Calculated properties

1. GaAs(110) (initially clean) + 0.7 HCl(ads) per nm², surface unit cell of 1.35 nm²: r2SCAN+rVV10 broken back-bond count per simulation cell 0
2. HCOOH adsorbed on Si(100)-(2×1), with one F on each dimer atom, coverage 0.85 per nm², intact: HSE06-D3//r2SCAN+rVV10 (remark: not checked against measurements; at best metastable, as a reacted form is lower in r2SCAN+rVV10) E_ads (negative for stable adsorption) -0.68 eV
3. bare α-Al2O3(0001), F atom (in C5HF6O2; bonded to C; one of 6 alike) of reacted hexafluoroacetylacetone (enol) (split into C5HF6O2 (on Al) and H (on O)), coverage 0.73 per nm²: HSE06 ΔSCF on r2SCAN+rVV10 geometries (remark: not checked against measurements; other products may be lower) F 1s chemical shift relative to F bonded to C in gas-phase Hhfac, mean over 6 alike atoms -0.71 eV
4. amorphous In-Ga-Zn oxide (In:Ga:Zn = 3:1:1), In atom (neighbours O at 2.08, 2.13, 2.19 and 2.20 Å; nearest metal Ga at 3.05 Å; 1.87 Å from the defect) with the most spin in its sphere at an O vacancy holding one H (charge 0; as H on metal; the missing O was bonded to 2 In and 1 Zn; nearest metals In at 1.9 Å, Zn at 2.0 Å, In at 2.5 Å, Ga at 3.3 Å and In at 3.5 Å): LAK on r2SCAN geometries (remark: not checked against measurements; a learned potential made the glass; it may ionize in a larger cell; the isotropic part lacks core polarization; this form is never the stable one in HSE06) A_iso(¹¹⁵In) 3758 MHz, ¹¹⁵In hyperfine coupling tensor principal component (smallest in magnitude) 3653 MHz, principal ¹¹⁵In hyperfine coupling constant of intermediate magnitude 3655 MHz, ¹¹⁵In A-tensor principal value (largest by absolute value) 3967 MHz
5. NH3(ad) → NH2(ad) + H(ad) on Al/Ni-terminated NiAl(110) precovered with NH at 6.4 × 10¹⁴ cm⁻², 0.94 nm² surface supercell: harmonic transition-state theory on rev-vdW-DF2 (remark: this method missed its lab check on clean surfaces' barriers; the surface itself rearranges) log10 of the forward rate constant in s⁻¹ at 200 °C 4.9, log10 of the forward rate constant in s⁻¹ at 300 °C 6.3, log10 of the forward rate constant in s⁻¹ at 400 °C 7.3
6. wurtzite GaN in P63mc, Sc on Ga's site next to interstitial N, net spin 1 μB at charge 0 and 0 μB at charge -1: r2SCAN (remark: such values missed their lab check) full width at half maximum of the emission band at 0 K for hole capture at charge -1 0.39 eV
7. surface reaction SiH2I2* → SiH2I* + I* over PtSi(011), Si-terminated, axes b < a < c, with a preadsorbed Si density of 15.8 per nm², 1.58 nm² surface supercell: harmonic transition-state theory on optB88-vdW//rev-vdW-DF2 (remark: the same calculation in rev-vdW-DF2 missed its lab check on clean surfaces' barriers; the surface itself rearranges; the layer rearranges into a lower form than its reference; the search may have missed a lower arrangement of the layer) log10 k_b (s⁻¹ per site, unit coverages) at 300 °C -3.9
8. reaction Cu(P(CH3)3)(Cp)* → Cu(cyclo[CCHCHCHCH])(P(CH3)3)* + H* on Al-terminated θ-CuAl2(001) precovered with 3.3 (Cp) per nm², 1.83 nm² surface supercell: harmonic transition-state theory on RPBE//rev-vdW-DF2 (remark: the surface itself rearranges; the layer rearranges into a higher form than its reference, and a lower one may exist; the search may have missed a lower arrangement of the layer; may be too fast, as any rise to the separated fragments isn't counted; the reactant is unbound in this method, so this means little) log10 of the forward rate constant in s⁻¹ at 200 °C -11.6, log10 of the forward rate constant in s⁻¹ at 300 °C -7.6, log10 of the forward rate constant in s⁻¹ at 400 °C -4.8
9. gas-phase insertion Pt(MeCp)(CH3)3 + SiHCl → Pt(SiHClCH3)(MeCp)(CH3)2: r2SCAN-D4//ωB97X-D3(BJ) (remark: the same calculation in ωB97M-V missed its lab check on transition metals' reaction enthalpies) enthalpy of reaction at 298 K -347.3 kJ/mol
10. rutile TiO2, Si_i: DD-RSH-CAM (remark: a lower state may be missing; this method missed its lab check) charge-state transition level (3+/4+) under the CBM 0.29 eV
11. an extra Ru atom in amorphous Ge2As3Se5, charge +4, Fermi level at mid-gap, mean over cells' lowest sites: r2SCAN (remark: not checked against measurements; a learned potential made the glass; charge or spin leaves the guest in some cells; the guest binds to a flaw of the glass in some cells) E_sol (ref. bulk Ru) 3.47 eV, solution energy (atomic Ru reference) -2.80 eV
12. reaction [Co(C6H6O7)(H2O)3]⁺(aq) ⇌ [Co(C6H5O7)(H2O)3](aq) + H⁺(aq), ligand, in any protonation state: citrate: PBE0-D3(BJ)/SMD//B3LYP-D4 with no outer waters and a literature proton hydration energy (remark: the same calculation in ωB97M-V/SMD missed its lab check; the method's mean absolute error on like measurements is 4.1 log units; a species may have a lower form) pK_a at 25 °C -3.3